DFT results

## α-cristobalite SiO<sub>2</sub>(101) surface with 2.4 trimethylsiloxy and 2.4 OH groups per nm², band of the O-H stretch of OH bonded to Si (one mode per cell) at the reacting site before the step O-H* + SiMe3(NMe2) → O-SiMe3* + HNMe2, lateral cell size 1.6 nm²
DFT (PBEsol) results
remark: not checked against measurements; one of several forms of this termination; rough, from few k-points
sum of the two in-plane components of the infrared intensity per cell: 150 km/mol